First-principles data

transition-state theory on HSE06-D3(BJ)//r2SCAN+rVV10 (no better than guessing on published processes) gives the initial uptake of tricarbonyl(trimethylenemethane)ruthenium after the inhibitor acetylacetone (enol) (100 Pa; a full layer wherever it stays) on wurtzite CoO(0001) with 5.7 bridging OH per nm² (a model of cobalt's native oxide) versus amorphous SiO2 with 4.1 OH per nm² (precursor partial pressure 10 Pa) (remark: r2SCAN+rVV10 missed its lab check on sticking probabilities; first steps on ideal surfaces, not a film's selectivity; one patch of a glass that a learned potential made; the limits are for a further step that takes 1 s or no time; the reference surface relaxed to a lower form; the slab has a lower form; this approach missed its lab check on selectivity; uptake on oxidised Co is rough) a lower limit of the base-10 logarithm of the rate of uptake on oxidised Co relative to that on SiO$_2$ at 250 °C of -17.7, a lower limit of the base-10 logarithm of the rate of uptake on oxidised Co relative to that on SiO$_2$ at 350 °C of -14.7, an upper bound of the log10 uptake-rate ratio of oxidised Co to SiO$_2$ at 250 °C of -15.4 and an upper bound of the log10 uptake-rate ratio of oxidised Co to SiO$_2$ at 350 °C of -10.7.